DFT results

We ran r²SCAN on an unsupported 1.19-nm-thick nanosheet with (111) faces, made of Au (space group Fm-3m) (5 atomic layers thick, top surface covered by an ordered hydrogen overlayer at 6.8 atoms nm⁻²) (remark: not checked against measurements; the adsorbed layer is unstable against desorbing as molecules) and found that its adsorption energy per H atom relative to ½ H2 (negative = bound, no ZPE) is 0.14 eV.